Simulation summary

The reaction O-AlCl(OH)* + H2O → O-Al(OH)2* + HCl (co-reactant's ligand exchange; following O-H* + AlCl3 → O-AlCl2* + HCl and then O-AlCl2* + H2O → O-AlCl(OH)* + HCl; the grafted Al is bonded to one O and one OH of the surface) on α-cristobalite SiO2(101) with 4.9 single silanols per nm² (1.63 nm² cell) was studied in transition-state theory on r2SCAN+rVV10 (remark: this method missed its lab check on barriers; a higher saddle may lie on the way; the products lie above the transition state), where its log10 of the rate constant of crossing the barrier in s⁻¹ (from the adsorbed state, 400 °C) equals 5.3.
Within transition-state theory on rev-vdW-DF2//r2SCAN+rVV10, the etch step (*Ge)2(*GeH)Ge(OH) + HF(g) + H2O(g) → (*Ge)2GeF(OH) + *GeH2 + H2O(g) (HF breaking the Ge-Ge dimer bond, with H2O as the proton's relay) on Ge(100)-(2×1) saturated with coadsorbed OH and H (one of each per dimer, OH in a same-side arrangement along the row) (at the Ge whose 2.51 Å bond ruptures, initially bound to O at 1.80 Å and to Ge at 2.44, 2.45 and 2.51 Å, lateral cell area 1.28 nm²) (remark: r2SCAN+rVV10 missed its lab check on barriers; a higher saddle may lie on the way) is found to have a log10 of the rate constant of crossing the barrier in s⁻¹ (from the adsorbed state, 25 °C) of -18.5, a log10 of the rate constant of crossing the barrier in s⁻¹ (from the adsorbed state, 250 °C) of -4.6 and a log10 of the rate constant of crossing the barrier in s⁻¹ (from the adsorbed state, 600 °C) of 2.8.
Within transition-state theory on r2SCAN+rVV10, the reaction NH2* + H2S → SH* + NH3 (surface group's replacement) on amorphous Si3N4 with 4.3 NH2 and 4.3 NH per nm² (computational cell spanning 1.16 nm^2) (remark: not checked against measurements; a higher saddle may lie on the way; its edge-sharing tetrahedra may be unusually reactive; one patch of a glass that a learned potential made) is found to have a log10 of the rate constant of crossing the barrier in s⁻¹ (from the adsorbed state, 300 °C) of 2.2 and a log10 of the rate constant of crossing the barrier in s⁻¹ (from the adsorbed state, 400 °C) of 3.6.
The reaction Si-H* + ZrCp(NMe2)3 → Si-Zr(C5H5)(NMe2)2* + HNMe2 (ligand exchange on a hydrogen-ended surface) on Si0.5Ge0.5(100)-(2×1):H surface (one H per dimer atom) (1.22 nm² simulation cell) was studied in transition-state theory on r2SCAN+rVV10 (remark: not checked against measurements; a lower path may exist; one random arrangement of the alloy), where its log10 of the rate constant of crossing the barrier in s⁻¹ (from the adsorbed state, 100 °C) equals 5.7, its log10 of the rate constant of crossing the barrier in s⁻¹ (from the adsorbed state, 200 °C) equals 7.2, its log10 of the rate constant of crossing the barrier in s⁻¹ (from the adsorbed state, 300 °C) equals 8.1 and its log10 of the rate constant of crossing the barrier in s⁻¹ (from the adsorbed state, 400 °C) equals 8.8.
Within transition-state theory on rev-vdW-DF2//r2SCAN+rVV10, the ligand transfer O* + COF2 → O-COF* + F*, which hands F to a top Al atom (originally bonded to 3 O) on clean surface of amorphous Al2O3 (in-plane supercell area: 1.11 nm2) (remark: not checked against measurements; a higher saddle may lie on the way; one patch of a glass that a learned potential made; the saddle covers only a later part of the step) is found to have a log10 of the rate constant of crossing the barrier in s⁻¹ (from the adsorbed state, 150 °C) of 9.6, a log10 of the rate constant of crossing the barrier in s⁻¹ (from the adsorbed state, 250 °C) of 10.1 and a log10 of the rate constant of crossing the barrier in s⁻¹ (from the adsorbed state, 350 °C) of 10.5.
Within transition-state theory on r2SCAN+rVV10, the reaction GeH3SiH3(g) + H* → SiH3* + GeH4(g) (exchange with a surface group; the molecule's Si atom gives one of its own H atoms to the leaving group, and takes the surface's) at a surface Si atom on H-terminated Si(001)-(2×1) (computational cell spanning 2.36 nm^2) (remark: not checked against measurements; a lower path may exist) is found to have a log10 of the rate constant of crossing the barrier in s⁻¹ (from the adsorbed state, 800 °C) of 3.7 and a log10 of the rate constant of crossing the barrier in s⁻¹ (from the adsorbed state, 1000 °C) of 5.2.